{"formula": "TiN(100) (clean surface)", "case": "reaction [C4H9S]* + Ru(dmbd)(CO)3 → [C4H9S]Ru(dmbd)(CO)2* + CO (Ru(dmbd)(CO)3 = tricarbonyl(2,3-dimethylbutadiene)ruthenium) at a full inhibitor layer of butanethiol (bound by BuSH → C4H9S* + ½ H2; 5.6 per nm²), 1.78 nm² cell, gas at 10 Pa", "xc": "transition-state theory on optB88-vdW//r2SCAN+rVV10", "remark": "not checked against measurements; from a constrained structure, not a true saddle; the reference layer relaxed to a lower form; with estimated vibrations", "log10 of the reaction probability per impingement at T = 250 °C": -52.4}